Computed values

- monoclinic HfO2 [P2_1/c], hafnium-site vacancy (V_Hf), spin state with total moment 1 μB for defect charge -3 and 0 μB for defect charge -4: HISS (remark: one charge is never the lowest (negative U); such values missed their lab check) photon energy of vertical emission on electron capture at charge -3, if radiative 2.31 eV, vertical electron photoionization energy of the defect in charge state -4 5.64 eV